Calculated properties

Crystal & Space group & Case & Method & Remark & Result \\
\hline
SrSnO2 & Pmmn, No. 59 & - & HSE06 & - & calculated band gap 1.83 eV \\
Mg5Zr4 & - & (101) film, approximately 8 Å in thickness, {103}-oriented with respect to the parent tetragonal axes & HSE12s & - & calculated band gap 0.00 eV \\
NpOS & P4/nmm, No. 129 & (100) facet, slab thickness = 9.4 Å & PBEsol+SOC & doubtful: the cells may be in different spin or electronic states, so their differences needn't come from the stated change & surface energy 1.00 J/m² \\
Zr3RuO & Cmcm, No. 63 & (110) facet, slab thickness = 9.4 Å & HSE12 & - & density of states within about 0.2 eV of the Fermi level 0.514 states/eV per atom \\
Ta4N5 & I4/m, No. 87 & - & r2SCAN & - & density of states within about 0.4 eV of the Fermi level 0.177 states/eV per atom \\
Ti6C2N & P4_2/mnm, No. 136 & - & r2SCAN & - & formation energy -1.02 eV per atom \\
SnHfGe2O7 & C2, No. 5 & substitutional gallium impurity at the germanium site, doped with 16.7% gallium & HSE06 & - & lattice constant a 7.157 Å; lattice constant b 8.729 Å; lattice constant c 4.892 Å; mean distance from the doped site to its 4 nearest neighbours 1.856 Å; change in volume per atom -0.514 % \\
TaMoWAl & I4/mmm & - & MACE-MPA-0 (machine-learned potential) & - & bulk modulus 180 GPa \\